DFT results

Calculations on orthorhombic ZrO₂ [Pnma] with DD-r2SCANH yield a calculated energy band gap of 6.67 eV. When ZrO2 (phase not stated) is measured, the band gap is 5.6 eV. Calculations on Y2BiO2 [I4/mmm] with HSE yield a calculated energy band gap of 0.00 eV. Experimentally, Y2BiO2 (I4/mmm) has a band gap of 0 eV (a metal, no gap). With GGA-PBEsol, we obtain for rhombohedral V₃Mo₃RhGa [R3] (periodic 1/1 multilayer) a calculated energy band gap of 0.00 eV. Calculations on orthorhombic Ti₃Sn [Cmcm] with GGA-PBEsol yield a calculated energy band gap of 0.00 eV.